According to r2SCAN shifted to the HSE06 gap, ZnAuF6 in #148 has a computed energy difference ΔE (absorption onset minus band gap) of 0.25 eV, a direct absorption onset at α = 10 μm⁻¹ of 2.49 eV, a direct optical absorption coefficient α at λ = 589 nm of 0.00 per μm and a photovoltaic efficiency limit of a 0.5 μm film from direct optical transitions of 12.0 %. According to r2SCAN meta-GGA, Sc8RuCu2 in #12 has an electron occupation of the 3d subshell per scandium atom of 1.9, a Sc 3d-band center vs. E_F (occupied states) of -1.29 eV, an electron occupation of the 4d subshell per ruthenium atom of 7.6, a Ru 4d-band center vs. E_F (occupied states) of -2.22 eV, an electron occupation of the 3d subshell per copper atom of 9.6 and a Cu 3d-band center vs. E_F (occupied states) of -3.41 eV. At the r2SCAN meta-GGA level, Rb2ZnO2 in #72 shows an electron DOS effective mass of 0.35 m_0, an effective conduction band density of states (300 K) of 5.1e+18 per cm³, an energy offset of the second conduction band from the first of 2.85 eV, an effective hole mass of 7.1 m_0, a m_h* (DOS) of 14 m_0 and a 300 K effective density of valence-band states N_V of 1.3e+21 per cm³. According to r2SCAN+rVV10, La4BiPS2 in P2/m (remark: metallic, and in good metals electrons carry most of the heat) has a bulk/shear modulus ratio of 1.78, a longitudinal sound velocity v_L of 4.53 km/s, a sound velocity v_T (shear mode) of 2.57 km/s, a mean sound speed of 2.85 km/s, a Θ_D of 278 K and a κ_L,min of 0.58 W/(m·K). At the HSE06 hybrid DFT level, Ba3CeNi2O8 in #164 shows a computed band gap of 2.95 eV. At the r2SCAN+rVV10 level, Rb2GdCl5 in #62 shows a net magnetization of 0.88 Bohr magnetons per atom. At the r2SCAN meta-GGA level, La2ZrIr4Ga3 in #115 shows a DOS(E_F) of 0.52 per eV per atom. At the r2SCAN meta-GGA level, Ru-99 Mossbauer data on Ti2Ru5GaB2 in #127 shows a mean isomer shift δ with respect to metallic ruthenium of -0.21 mm/s. According to r2SCAN+rVV10, Ca3YSb2 in #71 has a nearest-neighbour Ca–Sb distance of 3.17 Å and a nearest-neighbour Y–Sb distance of 3.21 Å. At the r2SCAN meta-GGA level, Ti6Ga2N in #123 shows a nearest-neighbour Ti–N distance of 2.05 Å, a Ti–Ti nearest-neighbor distance of 2.79 Å and a nearest-neighbour Ti–Ga distance of 2.84 Å. At the r2SCAN meta-GGA level, MoIrZn in #99 shows an interband imaginary permittivity ε″ at 3 eV of 27 and an interband imaginary permittivity ε″ at 5 eV of 12. At the r2SCAN meta-GGA level, Sn-119 Mossbauer data on BaPd2SnSb in #129 shows a chemical isomer shift of tin relative to SnO2 or CaSnO3 of 1.96 mm/s, an electric quadrupole splitting at the tin nucleus of 1.11 mm/s, a V_zz at the Sn nucleus of -13.4 ×10²¹ V/m² and an asymmetry parameter of the electric field gradient at Sn of 0.00. According to r2SCAN+rVV10, La6P5Te in #12 has a density of states at the Fermi level with spin-orbit coupling of 0.21 per eV per atom. At the r2SCAN meta-GGA level, α-lanthanum metaborate shows an avg. Bader charge (La) of 2.30 e, an avg. Bader charge (B) of 2.44 e and an avg. Bader charge (O) of -1.60 e. At the r2SCAN meta-GGA level, Cu2AgAu2Zn2 in #12 shows a Cu–Cu nearest-neighbor distance of 2.56 Å, a nearest-neighbour Cu–Zn distance of 2.61 Å, a nearest-neighbour Cu–Au distance of 2.65 Å and a nearest-neighbour Cu–Ag distance of 2.81 Å. At the r2SCAN meta-GGA level, Fe2CuGa in I4/mmm shows a lightness in the CIE L*a*b* color space of 80, an a* (CIELAB colour) of 0.00, a CIE b* of 6 and a CIELAB chroma C* of 6.